Computed values

InGaZnO4 (amorphous, low density, 5.53 g/cm³), O atom (bonded to 2 Ga and 1 Zn; 3.50 Å from the defect) at an O vacancy holding two H (charge 0; as two H on metals; the missing O was bonded to 3 In and 1 Ga; nearest metals Ga at 1.9 Å, In at 2.3 Å, In at 2.4 Å, In at 2.8 Å and Zn at 3.3 Å); LAK on r2SCAN geometries (remark: such values missed their lab check; a learned potential made the glass; includes a lasting rearrangement of the glass); C_Q(¹⁷O): 4.52 MHz
amorphous oxide of In and Ga in the atomic ratio 3:1, O atom (bonded to 4 In; 3.53 Å from the defect) at an O vacancy holding two H (charge +2; as one H on metal and a hydroxyl; the missing O was bonded to 3 In and 1 Ga; nearest metals Ga at 2.0 Å, In at 2.1 Å, In at 2.2 Å, In at 2.4 Å and In at 3.6 Å); LAK on r2SCAN geometries (remark: such values missed their lab check; a learned potential made the glass); C_Q(¹⁷O): -1.59 MHz
α-cristobalite SiO2(101) terminated by 4.9 non-geminal single silanol groups per nm², reaction O-Ni(acac)* + H2 → O-NiH* + Hacac (co-reactant's ligand exchange; following O-H* + Ni(acac)2 → O-Ni(acac)* + Hacac; the grafted Ni is bonded to one O and one OH of the surface), 1.63 nm² simulation cell; r2SCAN+rVV10; length of the newly formed Ni-H bond in the product: 1.51 Å
monoclinic HfO2 (space group P2_1/c), (Si_{Hf}–Ba_{Hf}) defect complex, charge -2, atom: O with 1 Si at 1.65 Å, 1 Hf at 2.17 Å and 1 Ba at 2.48 Å, 1.6 Å from the defect; PBEsol ΔSCF on r2SCAN geometries (remark: such values missed their lab check); O 1s XPS chemical shift vs. the equivalent site in the defect-free crystal: -0.61 eV; ΔEB(O 1s) relative to the perfect-crystal O site average: -0.85 eV